Simulation summary

| Crystal | Space group | Functional | Workfunction [eV] |
|---|---|---|---|
| RuNb8(001) surface | Fmmm, no. 69 | r²SCAN+rVV10 | 4.7 |
| NbTi2O(100) surface | Cmmm, no. 65 | r²SCAN | 4.1 |